## chalcopyrite copper aluminum diselenide, temperature: 300
r2SCAN results
c-axis κ_lat at 300 K from first-principles Boltzmann transport (r²SCAN): 6.12 W m⁻¹ K⁻¹

## Pb4AuPd in P4/nbm, spin-orbit: if heavy
Eliashberg theory (on r2SCAN's linear response, with PBEsol's spin-orbit correction) results
clean-limit coherence length (r2SCAN, with any SOC correction): 139 nm
superconducting gap variation across the Fermi surface (r2SCAN, SOC-corrected where applicable): 19 %
electron–phonon coupling constant times mean square phonon energy: 35.9 meV²

## Al2BiS4 in P4/nnc
r2SCAN+rVV10 results
κ_lat along the a axis at 300 K from the phonon Boltzmann equation in r2SCAN: 4.24 W m⁻¹ K⁻¹
κ_lat,b (300 K, BTE, r2SCAN): 4.24 W m⁻¹ K⁻¹
c-axis κ_lat at 300 K from first-principles Boltzmann transport (r²SCAN): 8.82 W m⁻¹ K⁻¹
r2SCAN BTE mean free path Λ_50 at 50% thermal conductivity accumulation at 300 K: 63.9 nm
isotope-pure κ_ph at T = 300 K, averaged over directions (BTE, r2SCAN): 5.82 W m⁻¹ K⁻¹
τ_4ph⁻¹/τ_tot⁻¹ for heat-carrying modes (r2SCAN-BTE, T = 300 K): 6.6 %

## Zn4Rh3 in R-3
r2SCAN results
D_calc: 10.14 g/cc
energy relative to the most stable decomposition products: -14 meV/atom
cohesive energy (E_coh): 3.62 eV atom⁻¹
N(E_F): 0.37 per eV per atom

## K2PdAs2 in Cmcm
Boltzmann equation in r2SCAN results
relative coherence contribution to the lattice thermal conductivity at 300 K (BTE, r2SCAN): 12.98 %
κ_L,max/κ_L,min at 300 K (r2SCAN, BTE): 1.46
lowest directional κ_L at 300 K (r2SCAN, phonon BTE): 0.69 W m⁻¹ K⁻¹
mean relative phonon linewidth at 300 K (BTE, r2SCAN): 4.89 %
r2SCAN direction-averaged lattice thermal conductivity κ_L at 300 K: 0.791 W m⁻¹ K⁻¹

## face-centered cubic palladium, (331) slab
r2SCAN results
workfunction: 4.87 eV
experiment: Pd (Fm-3m): work function = 5.12 eV (given as chemical potential of solid metal)

## LaTaON2 (lanthanum tantalum oxynitride) in Fmmm
r2SCAN results
formation enthalpy: -2.21 eV atom⁻¹

## Ba2CePtO6 in Fm-3m
r2SCAN results
κ_lat along the a axis at 300 K from the phonon Boltzmann equation in r2SCAN: 5.76 W m⁻¹ K⁻¹
κ_lat,b (300 K, BTE, r2SCAN): 5.76 W m⁻¹ K⁻¹
c-axis κ_lat at 300 K from first-principles Boltzmann transport (r²SCAN): 5.76 W m⁻¹ K⁻¹
r2SCAN BTE mean free path Λ_50 at 50% thermal conductivity accumulation at 300 K: 9.3 nm
isotope-pure κ_ph at T = 300 K, averaged over directions (BTE, r2SCAN): 5.80 W m⁻¹ K⁻¹
τ_4ph⁻¹/τ_tot⁻¹ for heat-carrying modes (r2SCAN-BTE, T = 300 K): 16.5 %